crystal, symmetry, case, theory, remark, result
free-standing single-layer hexagonal BN, -, "recoil ejection of N from the surface, θ = 25° from the outward normal, φ random over open azimuths, highest atom N with 3 N-B surface bonds, ER = 20.71 eV, 4.06 nm² cell, T = 0 K, one trajectory", r2SCAN molecular dynamics, -, N height change z(3.8 fs) − z(0) 0.57 Å; N height change z(7.41 fs) − z(0) 1.08 Å; N height change z(10.92 fs) − z(0) 1.51 Å; N height change z(16.1 fs) − z(0) 2.02 Å; N height change z(22.26 fs) − z(0) 2.53 Å; N height change z(29.6 fs) − z(0) 3.02 Å
cubic titanium nitride, No. 225, Ga atom occupying a Ti lattice site, PBEsol on r2SCAN geometries, not checked against measurements, "Ga impurity formation energy, referenced to bulk Ga and bulk Ti 4.41 eV"
isolated W adatom on Au(111) under 3% biaxial tensile strain, -, -, r2SCAN+rVV10, "not checked against measurements; the adatom is metastable, as it's lower once it enters or rearranges the surface", lowest hopping diffusion barrier 0.231 eV; exchange diffusion barrier with a surface atom 0.071 eV
the third transition state in the aqueous cleavage of the Si-O bond of Si(OH)3-OGe(OH)3 (a cluster model of SiGe's oxide) by HF2⁻ with NH4⁺, -, "3 further explicit waters, etchant at 1 mol/L, its parts already together, associative path; at this point: Si-O breaks", B3LYP-D4/C-PCM, -, length of the Si–O bond to the leaving group 2.195 Å; imag. freq. (abs. value) 93 cm-1
amorphous SiO2 with 4.1 F per nm², -, "Hf atom (bonded to 4 N, and to O of the surface) of intact adsorbed Hf(NEtMe)4, coverage 0.69 per nm²", PBEsol ΔSCF on r2SCAN+rVV10 geometries, "its lab check passed, but had no case like this; one small patch, and a learned potential made the glass; the surface is metastable, as it has a lower form; its calibration, in a metal, may not carry over; less sure for a transition metal in a compound", binding energy Eb of the hafnium 4f7/2 level with respect to the vacuum level of the surface without adsorbates (calibrated to one measured line) 20.90 eV
wurtzite GaN, P63mc, "Li on Ga's site next to interstitial F, net spin 1 μB at charge 0 and 0 μB at charge -1", DD-r2SCAN, "the same atoms are lower as another defect; from an extrapolated curve; such barriers missed their lab check, and real ones can be far lower", "classical barrier to hole trapping by the defect in charge state -1, from configuration-coordinate curves 0.18 eV"
"bare, unpassivated (-111) surface of the monoclinic polymorph of HfO2", -, "Si atom (in C4H13N2Si; bonded to H and 2 N, and to O of the surface) of the adsorbed product of the step SiH(NMe2)3 → SiH(NMe2)2* + NMe2*, adsorbed at an areal density of 0.76/nm²", r2SCAN on r2SCAN+rVV10 geometries, the product may have lower forms, "Si Bader charge (ground state) 2.97 e; Bader charge on core-ionised Si, counting the hole's positive charge 2.70 e; ΔN_Bader of the adsorbate (core-hole state minus ground state, overestimates charge transfer) 0.32"
MgO(100) (clean surface), -, "N atom (bonded to C and W) of intact adsorbed W(NtBu)2(NMe2)2, adsorbed at an areal density of 0.57/nm²", r2SCAN ΔSCF on r2SCAN+rVV10 geometries, "its lab check passed, but had no case like this; less sure, as electrons probably drifted into a level that the hole pulls down", binding energy Eb of the nitrogen 1s level with respect to the vacuum level of the surface without adsorbates (calibrated to one measured line) 401.58 eV
Ruddlesden-Popper Sr5Ti4O13 with Ti-site Hf substitution (x = 1/2 per formula unit), -, "at zero stress, P1 phase, undistorted RP axes with a ≤ b", GGA-PBEsol, not checked against measurements; functionals disagree on whether it's polar; includes local shifts around the defects, average a-axis polar displacement of titanium atoms 0.013 Å; average polar shift of Ti in the b direction 0.013 Å; mean polar off-centring of titanium along the c axis 0.003 Å
clean Al(111) surface after addition of 3.6 O/nm², -, "recoil ejection of AlO from the surface, outward kick normal to the surface on all of AlO including shared ligands, 6 Al-Al, 1 Al-O, 2 O-Al bonds to the surface, Al 0.61 Å below the highest atom, A = 0.83 nm², T = 0 K", r2SCAN molecular dynamics, not checked against measurements, "estimated outward translational kinetic energy of emitted AlO far from the surface, given a recoil of 12.33 eV 0.74 eV; estimated outward translational kinetic energy of emitted AlO far from the surface, given a recoil of 12.7 eV 1.96 eV; estimated outward translational kinetic energy of emitted AlO far from the surface, given a recoil of 14.2 eV 4.73 eV"
aqueous [Ti(NO3)(H2O)5]²⁺ ion, -, "pentagonal bipyramidal, doublet, ligand bound by 2 O; ligand, in any protonation state: nitrate", B3LYP-D4/C-PCM with no outer waters, -, O-H bond distance (most positive H) 0.972 Å; zero-point vibrational energy (ZPVE) 369.1 kJ/mol; number of atoms coordinated to Ti 7
β-Si3N4 (0001) with surface densities of 6.0 nm⁻² for NH2 and 6.0 nm⁻² for NH, -, "C atom (in a molecule with no bond to the surface; bonded to 2 H, C and Si) of intact adsorbed Si(nPr)(OMe)3, adsorbed at an areal density of 0.67/nm²", HSE06 ΔSCF on r2SCAN+rVV10 geometries, not checked against measurements, "core-level C 1s binding-energy shift (relative to C bonded to 2 H, C and Si in gaseous Si(nPr)(OMe)3) -0.79 eV"
germanium, No. 227, "periodically ordered alloy containing 1 Mg_Ge per 16 Ge lattice sites, neutral Ge15Mg supercell, space group F-43m, uniaxial tension along [111], all other stress components relaxed", r²SCAN, -, length of the most stretched Ge–Ge bond at 12.5% tensile strain 2.768 Å; length of the most stretched Ge–Ge bond at 15% tensile strain 2.861 Å; length of the most stretched Ge–Ge bond at 17.5% tensile strain 2.980 Å; length of the most stretched Ge–Ge bond at 20% tensile strain 3.133 Å
"HBr on an initially clean, non-crystalline Al2O3 surface", -, "intact molecule, surface coverage 0.90 nm^-2", ωB97M-V//r2SCAN+rVV10, "not checked against measurements; one small patch, and a learned potential made the glass; at best metastable, as a reacted form is lower in r2SCAN+rVV10", adsorption energy E_ads (negative = exothermic) -0.59 eV
ordered Hf0.5Zr0.5O2, No. 7, "complex formed by a Mg atom occupying a Hf lattice site and a F atom occupying an O lattice site, polar orthorhombic phase, Hf and Zr in alternate (001) planes, charge 0, spin 1/2, on the O site with 1 Hf and 2 Zr at a mean 2.11 Å, about C1 symmetry, nucleus: Hf with 7 O at 2.02 to 2.26 Å, 2.26 Å from the atom with the most spin", HSE, this charge is never the stable one, N↑ − N↓ in the atom's Voronoi cell -0.011 electrons; Np↑ − Np↓ in the atom's PAW sphere -0.001 electrons; d-projected spin magnetization within the atom's PAW sphere -0.011 electrons
monoclinic zirconia, -, "complex formed by a N atom occupying an O lattice site and a La atom occupying a Zr lattice site, charge -1, spin 1/2, on the O site with 4 Zr at a mean 2.21 Å, about C1 symmetry, nucleus: O with 3 Zr at 2.05 to 2.13 Å, 2.83 Å from the atom with the most spin", r2SCAN on HSE06 geometries, this charge is never the stable one, ¹⁷O quadrupolar coupling constant CQ -0.48 MHz; N↑ − N↓ in the atom's Voronoi cell 0.014 electrons